Simulation summary

tetragonal K2RbFrOBr2 in I4mm, tetragonal was studied in r2SCAN+D3(BJ)-ATM, where its heat of formation equals -1.75 eV atom⁻¹.
Within DFT-PBEsol, orthorhombic TaTiGe in Pmmn, orthorhombic is found to have a calculated bandgap energy of 0.00 eV.
Within DFT-PBEsol, orthorhombic ZnBaO2 in Cmcm, orthorhombic (pressure: 15 GPa) (remark: without LO-TO splitting) is found to have a highest optical phonon frequency at Γ of 725 cm⁻¹.
Within PET-MAD-S 1.6 (machine-learned potential), rhombohedral CdPb3S4 in R-3m, rhombohedral is found to have a wavenumber of the lowest-lying optical phonon at the Brillouin zone centre (negative if imaginary) of 36.73 cm⁻¹.
Within PBEsol+SOC, trigonal ordered Hf0.8Zr0.2S1.2Se0.8 in P3m1, trigonal is found to have an effective mass of electrons of 0.56 mₑ.
monoclinic ordered ZnSe0.6S0.2Te0.2 in Cm, monoclinic ((001) in-plane biaxial strain of +2%, no out-of-plane cell relaxation) was studied in r2SCAN0, where its calculated bandgap energy equals 2.85 eV.
BaSrCa2P2O in I4mm (+1% uniaxial strain along [001], other dimensions held) was studied in HISS (remark: without LO-TO splitting), where its highest optical phonon frequency at Γ equals 397 cm⁻¹.
Within SCAN, monoclinic ordered Sr0.5Ca0.5C2N2S2 in C2, monoclinic (remark: doubtful: it includes the strain energy of another functional's geometry) is found to have a heat of formation of -0.59 eV atom⁻¹.
Ca2YCu3 in P4/mmm was studied in DFT-PBEsol, where its bulk modulus B0 equals 49 GPa.
tetragonal ordered Hf0.5Zr0.5VGe in I4mm, tetragonal was studied in DFT-r2SCAN, where its density of states within about 0.2 eV of the Fermi energy equals 0.479 states/eV per atom.
rhombohedral PbMgF6 in R-3, rhombohedral was studied in DFT-r2SCAN (remark: without LO-TO splitting), where its highest optical phonon frequency at Γ equals 566 cm⁻¹.
Within r2SCAN+D3(BJ), cubic BN in F-43m, cubic is found to have a static dielectric constant κ of 6.9. Experimentally, BN (F-43m) has a static permittivity of 7.1 (zincblende).
Within DFT-r2SCAN, rhombohedral CoLa in R-3m, rhombohedral is found to have a heat of formation of 0.05 eV atom⁻¹.
tetragonal RhFe2Mn in I4/mmm, tetragonal was studied in optPBE-vdW, where its density of states within about 0.2 eV of the Fermi energy equals 1.527 states/eV per atom, its average vF equals 3.111 10⁵ m/s, its degree of spin polarisation around EF equals 7.05 % and its maximum spin magnetic moment on a single atom equals 0.992 μ_B.
trigonal PtZr2S3Se3 in P3m1, trigonal was studied in HSE06+D3(BJ), where its calculated bandgap energy equals 0.46 eV.
tetragonal Au2RhSc in P4/mmm, tetragonal ([110] axis strained uniaxially by -3%) was studied in PET-MAD-S 1.6 (machine-learned potential) (remark: without LO-TO splitting), where its highest optical phonon frequency at Γ equals 222 cm⁻¹.